Computed values

With HISS, we obtain for O vacancy with added Cl near the amorphous HfO2/amorphous In2O3 interface (2.0 Å into the amorphous HfO2 from interface 1) (remark: one site in one model; shallow levels aren't counted; includes a wider rearrangement of the stack) a stable charge with the Fermi level at the VBM of amorphous In2O3 of 3 e and a stable charge with the Fermi level at the CBM of amorphous In2O3 of 1 e.